Compound  System  Method  Remark  Result
AbA BcB CaC AbA homostructure of 4 MoS2 monolayers  stacking order: bottom → top, anions: uppercase, doping: symmetric dual gate, carrier temperature: 300 K, geometry: fixed  rev-vdW-DF2 with spin-orbit coupling  not checked against measurements  carrier density in layer 1 from the bottom normalized to the total of 3×10¹³ holes/cm² 0.11; carrier density in layer 2 from the bottom normalized to the total of 3×10¹³ holes/cm² 0.28; carrier density in layer 3 from the bottom normalized to the total of 3×10¹³ holes/cm² 0.38; carrier density in layer 4 from the bottom normalized to the total of 3×10¹³ holes/cm² 0.23; carrier density in layer 1 from the bottom normalized to the total of 1×10¹³ holes/cm² 0.05; carrier density in layer 2 from the bottom normalized to the total of 1×10¹³ holes/cm² 0.28
AbC AcB-stacked antiparallel bilayer HfS2  stacking order: bottom → top, anions: uppercase, doping: symmetric dual gate, carrier temperature: 300 K, geometry: fixed  r²SCAN+rVV10  not checked against measurements  carrier density in layer 1 from the bottom normalized to the total of 3×10¹³ holes/cm² 0.53; carrier density in layer 2 from the bottom normalized to the total of 3×10¹³ holes/cm² 0.47; carrier density in layer 1 from the bottom normalized to the total of 1×10¹³ holes/cm² 0.56; carrier density in layer 2 from the bottom normalized to the total of 1×10¹³ holes/cm² 0.44; carrier density in layer 1 from the bottom normalized to the total of 0.3×10¹³ holes/cm² 0.61; carrier density in layer 2 from the bottom normalized to the total of 0.3×10¹³ holes/cm² 0.39
3-layer stack of InSe in AbbA CaaC AbbA stacking  stacking order: bottom → top, anions: uppercase, doping: symmetric dual gate, carrier temperature: 300 K, geometry: fixed  LDA  not checked against measurements  carrier density in layer 1 from the bottom normalized to the total of 3×10¹³ holes/cm² 0.28; carrier density in layer 2 from the bottom normalized to the total of 3×10¹³ holes/cm² 0.44; carrier density in layer 3 from the bottom normalized to the total of 3×10¹³ holes/cm² 0.28; carrier density in layer 1 from the bottom normalized to the total of 1×10¹³ holes/cm² 0.27; carrier density in layer 2 from the bottom normalized to the total of 1×10¹³ holes/cm² 0.47; carrier density in layer 3 from the bottom normalized to the total of 1×10¹³ holes/cm² 0.27
AbA BcB-stacked Janus bilayer MoSSe (Se-Mo-S/S-Mo-Se)  stacking order: bottom → top, anions: uppercase, doping: symmetric dual gate, carrier temperature: 300 K, geometry: fixed  rev-vdW-DF2  not checked against measurements  carrier density in layer 1 from the bottom normalized to the total of 3×10¹³ holes/cm² 0.47; carrier density in layer 2 from the bottom normalized to the total of 3×10¹³ holes/cm² 0.53; carrier density in layer 1 from the bottom normalized to the total of 1×10¹³ holes/cm² 0.47; carrier density in layer 2 from the bottom normalized to the total of 1×10¹³ holes/cm² 0.53; carrier density in layer 1 from the bottom normalized to the total of 0.3×10¹³ holes/cm² 0.47; carrier density in layer 2 from the bottom normalized to the total of 0.3×10¹³ holes/cm² 0.53
3-layer stack of H-MoTe2 in AbA BcB CaC stacking  stacking order: bottom → top, anions: uppercase, doping: symmetric dual gate, carrier temperature: 300 K, geometry: fixed  rev-vdW-DF2  not checked against measurements  carrier density in layer 1 from the bottom normalized to the total of 3×10¹³ holes/cm² 0.20; carrier density in layer 2 from the bottom normalized to the total of 3×10¹³ holes/cm² 0.36; carrier density in layer 3 from the bottom normalized to the total of 3×10¹³ holes/cm² 0.44; carrier density in layer 1 from the bottom normalized to the total of 1×10¹³ holes/cm² 0.11; carrier density in layer 2 from the bottom normalized to the total of 1×10¹³ holes/cm² 0.43; carrier density in layer 3 from the bottom normalized to the total of 1×10¹³ holes/cm² 0.46
a 3-layer stack of MoSe2 in AbA BcB AbA stacking  sites lettered from the bottom, anions in capitals, doped by two symmetric gates, carriers at 300 K, atoms held fixed  rev-vdW-DF2 with spin-orbit coupling  not checked against measurements  carrier density in layer 1 from the bottom normalized to the total of 3×10¹³ holes/cm² 0.22; carrier density in layer 2 from the bottom normalized to the total of 3×10¹³ holes/cm² 0.56; carrier density in layer 3 from the bottom normalized to the total of 3×10¹³ holes/cm² 0.22; carrier density in layer 1 from the bottom normalized to the total of 1×10¹³ holes/cm² 0.20; carrier density in layer 2 from the bottom normalized to the total of 1×10¹³ holes/cm² 0.60; carrier density in layer 3 from the bottom normalized to the total of 1×10¹³ holes/cm² 0.20
an antiparallel bilayer of WS2 on MoS2 in AbA CbC stacking  sites lettered from the bottom, anions in capitals, strained to a common lattice, doped by two symmetric gates, carriers at 300 K, atoms held fixed  rev-vdW-DF2  not checked against measurements  carrier density in layer 1 from the bottom normalized to the total of 3×10¹³ holes/cm² 0.44; carrier density in layer 2 from the bottom normalized to the total of 3×10¹³ holes/cm² 0.56; carrier density in layer 1 from the bottom normalized to the total of 1×10¹³ holes/cm² 0.43; carrier density in layer 2 from the bottom normalized to the total of 1×10¹³ holes/cm² 0.57; carrier density in layer 1 from the bottom normalized to the total of 0.3×10¹³ holes/cm² 0.42; carrier density in layer 2 from the bottom normalized to the total of 0.3×10¹³ holes/cm² 0.58
AbA BcB CaC AbA homostructure of 4 WS2 monolayers  stacking order: bottom → top, anions: uppercase, doping: symmetric dual gate, carrier temperature: 300 K, geometry: fixed  rev-vdW-DF2  not checked against measurements  carrier density in layer 1 from the bottom normalized to the total of 3×10¹³ holes/cm² 0.12; carrier density in layer 2 from the bottom normalized to the total of 3×10¹³ holes/cm² 0.28; carrier density in layer 3 from the bottom normalized to the total of 3×10¹³ holes/cm² 0.37; carrier density in layer 4 from the bottom normalized to the total of 3×10¹³ holes/cm² 0.23; carrier density in layer 1 from the bottom normalized to the total of 1×10¹³ holes/cm² 0.06; carrier density in layer 2 from the bottom normalized to the total of 1×10¹³ holes/cm² 0.29
WSe2–MoSe2 bilayer stacked AbA–BaB with the upper MoSe2 layer rotated in plane by 180°  bottom-up stacking notation, uppercase anions, strained into a commensurate 1×1 cell, clamped-ion calculation with symmetric dual-gate doping and 300 K carriers  LDA  not checked against measurements  carrier density in layer 1 from the bottom normalized to the total of 3×10¹³ holes/cm² 0.54; carrier density in layer 2 from the bottom normalized to the total of 3×10¹³ holes/cm² 0.46; carrier density in layer 1 from the bottom normalized to the total of 1×10¹³ holes/cm² 0.54; carrier density in layer 2 from the bottom normalized to the total of 1×10¹³ holes/cm² 0.46; carrier density in layer 1 from the bottom normalized to the total of 0.3×10¹³ holes/cm² 0.54; carrier density in layer 2 from the bottom normalized to the total of 0.3×10¹³ holes/cm² 0.46
3-layer stack of BN in Ab Ca Ab stacking  stacking order: bottom → top, anions: uppercase, doping: symmetric dual gate, carrier temperature: 300 K, geometry: fixed  rev-vdW-DF2  not checked against measurements  carrier density in layer 1 from the bottom normalized to the total of 3×10¹³ holes/cm² 0.31; carrier density in layer 2 from the bottom normalized to the total of 3×10¹³ holes/cm² 0.39; carrier density in layer 3 from the bottom normalized to the total of 3×10¹³ holes/cm² 0.31; carrier density in layer 1 from the bottom normalized to the total of 1×10¹³ holes/cm² 0.20; carrier density in layer 2 from the bottom normalized to the total of 1×10¹³ holes/cm² 0.61; carrier density in layer 3 from the bottom normalized to the total of 1×10¹³ holes/cm² 0.20
few-layer WSe2 (N = 3) in the AbA CaC AbA configuration  stacking order: bottom → top, anions: uppercase, doping: symmetric dual gate, carrier temperature: 300 K, geometry: fixed  rev-vdW-DF2  not checked against measurements  carrier density in layer 1 from the bottom normalized to the total of 3×10¹³ holes/cm² 0.28; carrier density in layer 2 from the bottom normalized to the total of 3×10¹³ holes/cm² 0.43; carrier density in layer 3 from the bottom normalized to the total of 3×10¹³ holes/cm² 0.28; carrier density in layer 1 from the bottom normalized to the total of 1×10¹³ holes/cm² 0.23; carrier density in layer 2 from the bottom normalized to the total of 1×10¹³ holes/cm² 0.53; carrier density in layer 3 from the bottom normalized to the total of 1×10¹³ holes/cm² 0.23